[ωB97M-V//ωB97X-D3(BJ)] gaseous Ti(OtBu)2, name: bis(tert-butoxo)titanium: Ti 4s share of the orbital emptied by vertical ionization = 50 %, Ti 3d share of the orbital emptied by vertical ionization = 46 %, root-mean-square radius of the orbital emptied by vertical ionization = 1.6 Å
[ωB97M-V//ωB97X-D3(BJ)] gaseous Ti(OEt)2, name: diethoxotitanium: Ti 4s share of the orbital emptied by vertical ionization = 51 %, Ti 3d share of the orbital emptied by vertical ionization = 45 %, root-mean-square radius of the orbital emptied by vertical ionization = 1.6 Å